Computed values

| compound | space group | functional | remark | net spin moment [μB per atom] |
|---|---|---|---|---|
| EuMgF4 | Cmc21 | PBE | - | 1.17 |
| Li8SnSi | P4/m | r²SCAN | - | 0.00 |
| elpasolite Cs2NaScF6 | - | r2SCAN+rVV10 | - | 0.00 |
| NiRu2B2 | P4/mbm | r²SCAN | - | 0.00 |
| Ba2CrUO6 | Fm-3m | r2SCAN+U | - | 0.00 |
| Tc2As3 | P-1 | r²SCAN | - | 0.00 |
| DyCu3S3 | R-3 | r²SCAN | 4f moments left out | 0.00 |
| Sc2MnFe3 | P63/mmc | r²SCAN | - | 0.00 |